Simulation summary

CsNdHgSe3 (Cmcm)
functional: MS0
maximum site-projected spin moment: 2.623 μB

ordered CuIn0.5Al0.5O2 (C2/m), neutral indium vacancy, 32 atoms per supercell
functional: r2SCAN+rVV10
total spin magnetic moment of the cell: 3 μB
maximum site-projected spin moment: 0.347 μB

AuSn4, (001) surface slab, slab thickness of about 10 Å
functional: PBEsol
density of states N(E) averaged over approximately E_F ± 0.2 eV: 0.453 states/eV per atom

NaBeP (P-6m2), (11-20) surface, 20.1 Å film
functional: HSE06
average nearest-neighbor distance ⟨d_NN⟩: 2.365 Å
height difference between the highest and lowest nuclei in the film: 18.85 Å
minimum nearest-neighbour distance: 1.943 Å

Gd2ZrO5 (Cmcm)
functional: PBEsol
volume: 16 Å³/atom

CuTiGe (Pnma), (010) surface, 5.7 Å film
functional: r2SCAN
calculated band gap: 0.0 eV

SrAuF4 (I4/mcm), neutral Au interstitial, 24-atom cell, from the pure elements
functional: optB88-vdW
remark: doubtful: it includes the strain energy of another functional's geometry
formation enthalpy: 1.9 eV

ordered Ta0.5Nb0.5C (I41/amd), (001) surface plane, 11.1 Å thin film
functional: r2SCAN
work function: 3.6 eV